According to HSE06 on r2SCAN geometries, Ag interstitial migration in tetragonal Nb4N3 (space group I4/mmm, tetragonal) (remark: not checked against measurements; a hybrid on so coarse a k-mesh is unreliable in a metal) has a migration energy in the (001) plane of 3.04 eV.
According to optB86b-vdW on r2SCAN geometries, Sb diffusion by exchange with a vacancy in cubic TaC (space group Fm-3m, cubic) (Ta-site substitutional–vacancy pair, vacancy also on the Ta site) (remark: not checked against measurements; activation energies built on it missed their lab check) has an Em (3D) of 5.21 eV and an E_saddle,max (solute hops) − E_min (solute–vacancy pair) of 2.66 eV.
At the optB86b-vdW on r2SCAN geometries level, Re migration by the interstitial mechanism in TiN (space group Fm-3m) (remark: not checked against measurements) shows an Em (3D) of 1.28 eV and a transition-state solution energy of Re, highest saddle, vs. elemental bulk Re of 12.13 eV.
At the optB86b-vdW on r2SCAN geometries level, Ti migration by the vacancy mechanism in VN (space group P-6m2) (on V's site, paired with a vacancy of V) (remark: not checked against measurements; activation energies built on it missed their lab check) shows a migration energy in the (001) plane of 2.60 eV, an upper limit on the migration energy for diffusion in all three dimensions of 2.77 eV and an E_saddle,max (solute hops) − E_min (solute–vacancy pair) of 2.09 eV.
According to RPBE on r2SCAN geometries, Li interstitial migration in cubic ZrC (space group Fm-3m, cubic) (remark: not checked against measurements) has an Em (3D) of 1.36 eV and a transition-state solution energy of Li, highest saddle, vs. elemental bulk Li of 4.62 eV.
According to RPBE on r2SCAN geometries, Ca diffusion by exchange with a vacancy in cubic RuTi (space group Pm-3m, cubic) (begun from Ca on an Ru site and an Ru vacancy, lowest pair configuration with Ca relocated to an Ti site) (remark: not checked against measurements; a structure wasn't relaxed in its final electronic state; an upper bound; activation energies built on it missed their lab check) has an Em (3D) of 3.89 eV and an E_saddle,max (solute hops) − E_min (solute–vacancy pair) of 1.25 eV.
According to r2SCAN, Au diffusion by exchange with a vacancy in hexagonal WC (space group P-6m2, hexagonal) (C-site substitutional–vacancy pair, vacancy also on the C site) (remark: not checked against measurements; an upper bound; activation energies built on it missed their lab check) has a migration energy in the (001) plane of 4.15 eV, an upper limit on the migration energy for diffusion in all three dimensions of 4.97 eV and an E_saddle,max (solute hops) − E_min (solute–vacancy pair) of 1.97 eV.
According to RPBE, diffusion of the substitutional Pd–Ni-vacancy pair along the Σ3 (112)[1-10] STGB of CsCl-type NiAl (remark: not checked against measurements; a path might leave an antisite behind; a lower path may exist) has an Em along [11-1] of 2.32 eV, a lowest activation energy for migration along the boundary minus that in the bulk of -0.17 eV and a migration barrier in the easiest direction minus the bulk's, plus the segregation energy of -0.41 eV.
At the RPBE on r2SCAN geometries level, W interstitial migration in orthorhombic TiSi2 (space group Cmcm, orthorhombic) (a < c < b) (remark: not checked against measurements) shows an Em along [100] of 2.12 eV, a migration energy in the (010) plane of 2.13 eV, an upper limit on the migration energy for diffusion in all three dimensions of 3.27 eV and a transition-state solution energy of W, highest saddle, vs. elemental bulk W of 6.10 eV.
At the RPBE level, diffusion of the interstitial N along the coincidence interface of C54 TiSi2(001) with Ta-terminated WC-type TaN(0001) (surface cells 7:19, twist θ = 4.2°, ε(TaN) = -1.2% and -1.8%, a < b < c) (remark: the same calculation in r2SCAN missed its lab check; an idealized interface; not relaxed in its magnetic state) shows an Em along [110] of 2.09 eV, a migration energy barrier for the in-plane direction perpendicular to [110] of 2.09 eV, a lowest activation energy for migration along the boundary minus that in the bulk of 1.27 eV and a migration barrier in the easiest direction minus the bulk's, plus the segregation energy of -0.90 eV.
According to optB86b-vdW on r2SCAN geometries, Ga interstitial migration in hexagonal TiB2 (space group P6/mmm, hexagonal) (remark: not checked against measurements) has a migration energy in the (001) plane of 2.81 eV, an Em (3D) of 3.02 eV, a true interstitial energy above the ground-state configuration on a host lattice site of 2.43 eV and an activation energy for migration as a true interstitial, with no stop on a host atom's site of 0.37 eV.
According to r2SCAN, Sc diffusion by exchange with a vacancy in tetragonal CuAl2 (space group I4/mcm, tetragonal) (Al-site substitutional–vacancy pair, vacancy also on the Al site) (remark: not checked against measurements; an upper bound; activation energies built on it missed their lab check) has a migration energy in the (110) plane of 1.76 eV, an upper limit on the migration energy for diffusion in all three dimensions of 2.44 eV and an E_saddle,max (solute hops) − E_min (solute–vacancy pair) of 1.58 eV.
At the optB86b-vdW on r2SCAN geometries level, Au interstitial migration in tetragonal IrO2 (space group P4_2/mnm, tetragonal) (remark: not checked against measurements; a structure wasn't relaxed in its final electronic state) shows an Em along [001] of 0.05 eV, an Em (3D) of 1.97 eV and a transition-state solution energy of Au, highest saddle, vs. elemental bulk Au of 7.02 eV.
According to r2SCAN, diffusion of the pair of substitutional Sn and a vacancy on Si sites along the (211) twin boundary in C11b WSi2 (remark: not checked against measurements) has an Em along [1-20] of 2.27 eV, an Em along [21-5] of 2.27 eV and a lowest activation energy for migration along the boundary minus that in the bulk of 1.33 eV.
According to optB86b-vdW on r2SCAN geometries, Ca interstitial migration in cubic WN (space group Pm-3m, cubic) (remark: not checked against measurements) has an Em (3D) of 6.56 eV and a transition-state solution energy of Ca, highest saddle, vs. elemental bulk Ca of 6.87 eV.
According to r2SCAN, Ca diffusion by exchange with a vacancy in cubic Mo3Si (space group Pm-3n, cubic) (Mo-site substitutional–vacancy pair, vacancy also on the Mo site) (remark: not checked against measurements; activation energies built on it missed their lab check) has an Em along [010] of 4.27 eV, an upper limit on the migration energy for diffusion in all three dimensions of 4.47 eV and an E_saddle,max (solute hops) − E_min (solute–vacancy pair) of 4.27 eV.
At the PBEsol level, diffusion of the Ti self-interstitial along the coincidence interface of C54 TiSi2(001) with Si-terminated 3C-SiC(111) (surface cells 3:7, twist θ = 10.7°, ε(SiC) = 1.6% and 1%, a < b < c) (remark: the same calculation in r2SCAN missed its lab check; an idealized interface) shows an Em along [110] of 2.48 eV and a migration energy barrier for the in-plane direction perpendicular to [110] of 2.48 eV.
According to r2SCAN, Nb interstitial migration in tetragonal Ti2CN (space group I4_1/amd, tetragonal) (atomically ordered alloy) (remark: not checked against measurements) has an Em along [010] of 1.71 eV, an Em (3D) of 2.34 eV, a transition-state solution energy of Nb, highest saddle, vs. elemental bulk Nb of 10.96 eV, a true interstitial energy above the ground-state configuration on a host lattice site of 1.19 eV and an activation energy for migration as a true interstitial, with no stop on a host atom's site of 1.15 eV.
At the PBEsol level, Pd interstitial migration in tetragonal HfSiO4 (space group I4_1/amd, tetragonal) (path: the lowest for long-range travel along one line, charge 0) (remark: not checked against measurements) shows a migration energy ΔEm of 0.15 eV, a volume of migration, defined as +∂Em/∂p of -0.5 Å^3, a rate of change of the diffusion barrier with equibiaxial tensile strain in the (001) plane of 0 meV/% and a strain sensitivity of the diffusion (migration) barrier, ∂Em/∂ε, uniaxial stress along [100], tension positive of 0 meV/%.
At the PBEsol on r2SCAN geometries level, Cu diffusion by exchange with a vacancy in cubic IrAl (space group Pm-3m, cubic) (Al-site substitutional–vacancy pair, vacancy also on the Al site) (remark: not checked against measurements; an upper bound; activation energies built on it missed their lab check) shows an Em (3D) of 2.42 eV and an E_saddle,max (solute hops) − E_min (solute–vacancy pair) of 2.32 eV.
According to RPBE, diffusion of the pair of substitutional Co and a vacancy on Al sites in bulk CsCl-type RhAl (remark: not checked against measurements) has an activation barrier for migration of 2.38 eV.